{"formula": "Mo", "sg": "Im3̄m, cubic", "case": "[11̄0] step on the (110) surface, unreconstructed, one layer high, from the vicinal (5 5 -2) surface with terraces 7.8 Å wide, for the Mo atom with 7 neighbours within 3.25 Å", "xc": "DFT-PBEsol", "outward displacement from the bulk site (normal to the vicinal surface) [Å]": -0.21, "mean change in its bond lengths from the bulk [%]": -4.0, "centre of its occupied d states (relative to the Fermi level) [eV]": -2.07}
{"formula": "RuAl", "sg": "Pm-3m", "case": "step along [1-11] on the (110) surface, unreconstructed, one layer high, from the vicinal (6 5 -1) surface with terraces 13.4 Å wide, mean over the Ru atoms with 10 neighbours within 3.09 Å", "xc": "DFT-PBEsol", "outward displacement from the bulk site (normal to the vicinal surface) [Å]": -0.03, "mean change in its bond lengths from the bulk [%]": -0.5, "centre of its occupied d states (relative to the Fermi level) [eV]": -1.85}